Calculated properties

K2HfNbO6 (#225)
functional: DFT-PBEsol
Poisson's ratio from the Hill-averaged bulk and shear moduli: 0.259
longitudinal wave velocity of the polycrystalline aggregate: 7.305 km s⁻¹
v$_{t}$ (polycrystal): 4.166 km s⁻¹
Debye temperature Θ$_{D}$ from the average sound velocity: 580.2 K